Simulation summary

r2SCAN+rVV10 predicts that C<sub>13</sub>H<sub>18</sub>N<sub>2</sub>O (space group P2<sub>1</sub>, monoclinic) has an energy above hull of 138 meV/atom, a cohesive energy of 4.69 eV/atom and a density of 1.32 g/cm³.